With r2SCAN meta-GGA, we obtain for Co substituting for Mn (site 1 of 2) in BiInMn2O6 (R3) (1 in 8) (remark: doubtful: the run may have ended in a false, metastable or unconverged electronic or spin state) a net spin magnetic moment per cell of 28 Bohr magnetons.
Calculations on a (110)-oriented slab of In<sub>5</sub>Ag (about 9 Å thick) with HSE06 hybrid DFT yield a calculated band gap E<sub>g</sub> of 0.0 eV.
With r2SCAN meta-GGA, we obtain for substitutional Zn on the Mg site (site 2 of 2) in β-magnesium molybdate (C2/m) (1 in 4) a median ħω of optical transitions of 7.665 eV.
Calculations on substitutional Ru on the Ag site (4-fold site) in Ag<sub>6</sub>SiSO<sub>8</sub> (I4<sub>1</sub>/amd) (1 in 12) with r2SCAN meta-GGA (remark: doubtful: the moment doesn't fit the electron count, so bands are partly filled on this k-mesh) yield a net spin magnetic moment per cell of 3.675 Bohr magnetons and a maximum site-projected spin moment of 2.719 Bohr magnetons.
Calculations on LaZnGa3 (I-4m2) with DFT (PBEsol) (remark: doubtful: it relaxed to a cell whose proportions differ from the given one's by over 8%) yield a volume of 19 Å3/atom.
Calculations on an ordered K<sub>0.5</sub>Na<sub>0.5</sub>CuTe(11-20) slab (P-3m1) (11.0 Å film) with HSE06 hybrid DFT yield an E<sub>surf</sub> of 0.4 J m-2.
Calculations on a PdBaO<sub>3</sub>(100) slab (C2/m) (9.7 Å film) with HISS+SOC yield an E<sub>vac</sub> − E<sub>CBM</sub> of 1.5 eV.
Calculations on substitutional Sb on the Ga site in hexagonal GaYO<sub>3</sub> (P6<sub>3</sub>cm) (1 in 6) with HSE06 hybrid DFT yield a lattice constant a of 6.131 Å, a lattice parameter c of 11.73 Å, an average distance from the dopant site to its 5 nearest neighbors of 2.218 Å and a ΔV<sub>atom</sub>/V<sub>atom</sub> of 3.628 %.
With DFT (PBEsol), we obtain for a (110)-oriented slab of CuTiZr<sub>2</sub> (about 11 Å thick, with Au for the outermost Cu) a DOS within ~0.2 eV of E<sub>F</sub> of 1.162 states/eV per atom.
With r2SCAN meta-GGA, we obtain for the neutral O vacancy (site 1 of 4) in MnAg<sub>3</sub>P<sub>2</sub>O<sub>8</sub> (P-1) (42-atom cell, from the pure elements) a ΔE<sub>f</sub> of 4.2 eV.
With r2SCAN+SOC, we obtain for the neutral Ti vacancy (site 3 of 5) in Sn<sub>3</sub>InTi<sub>12</sub> (Pmmm) (32-atom cell) a DOS within ~0.4 eV of E<sub>F</sub> of 1.378 states/eV per atom.
With SevenNet-l3i5 (machine-learned potential), we obtain for a neutral La vacancy in LaAuAs (P3m1) (27-atom cell, from the pure elements) a ΔE<sub>f</sub> of 2.9 eV.
Calculations on a Cu<sub>5</sub>Ni<sub>2</sub>Pt(100) slab (I4/mmm) (5.4 Å film) with HISS yield a calculated band gap E<sub>g</sub> of 0.0 eV.
Calculations on a neutral Si interstitial in TiSi3O8 (C2) (24-atom cell) with AM05 yield a calculated widest DOS gap near the Fermi level E<sub>F</sub> of 2.393 eV and a calculated HOMO-LUMO energy gap ΔE<sub>HL</sub> of 1.096 eV.
Calculations on substitutional O on the Se site (3-fold site) in laitakarite (Bi<sub>4</sub>Se<sub>3</sub>) (1 in 12) with DFT-LDA (remark: doubtful: it includes the strain energy of another functional's geometry) yield a substitutional energy of -1.0 eV.
With SG4, we obtain for a nanosheet of InGeTe<sub>3</sub> (P-31m) (4 layers) (remark: doubtful) a harmonic mean of the directional hole effective masses of 0.311 m₀.
Calculations on CdLa<sub>2</sub>As<sub>4</sub> (P-4m2) with r2SCAN meta-GGA yield a volume of 25 Å3/atom.
Calculations on substitutional P on the N site (next to 2 Ga and 2 In) in ordered In<sub>0.25</sub>Ga<sub>0.75</sub>N (Pmm2) (1 in 16) with rMS-RPBEl (remark: doubtful: it includes the strain energy of another functional's geometry) yield a substitutional energy of 1.3 eV.
With HSE06 hybrid DFT, we obtain for the neutral Y vacancy (next to 3 Bi and 3 Te) in Y<sub>8</sub>SiBi<sub>3</sub>Te<sub>4</sub> (R-3m) (32-atom cell, from the pure elements) (remark: doubtful: it includes the strain energy of another functional's geometry) a ΔE<sub>f</sub> of 1.6 eV.
Calculations on TaZr<sub>2</sub>Se<sub>2</sub>S<sub>3</sub>Te (Cm) with vdW-DF3-opt1 yield a DOS within ~0.4 eV of E<sub>F</sub> of 0.400 states/eV per atom and a mixing energy relative to Zr<sub>2</sub>TaSe<sub>5</sub>Te and Zr<sub>2</sub>TaS<sub>5</sub>Te in the Cm structure of -3.542 meV per atom.
With r2SCAN meta-GGA, we obtain for an InAg(100) slab (P2<sub>1</sub>/m) (6.5 Å film) (remark: doubtful: it includes the strain energy of another functional's geometry) an E<sub>surf</sub> of 0.6 J m-2.
With rVV10, we obtain for neutral O in an interstitial position in ordered MgBr<sub>0.5</sub>I<sub>1.5</sub> (Pm) (24-atom cell, from the pure elements) a ΔE<sub>f</sub> of -0.9 eV.
With MS0, we obtain for AlGa<sub>4</sub>InSb<sub>6</sub> (Cm) an effective mass of electrons of 0.03 m₀.
With MACE-MPA-0 (machine-learned potential), we obtain for Sn<sub>2</sub>Ni<sub>2</sub>Cu<sub>3</sub>Ag (R-3m) a single-crystal elastic constant C11 of 188.6 GPa, a single-crystal elastic constant C12 of 91.07 GPa, a single-crystal elastic constant C13 of 71.00 GPa, a single-crystal elastic constant C33 of 197.9 GPa and a single-crystal elastic constant C44 of 16.42 GPa.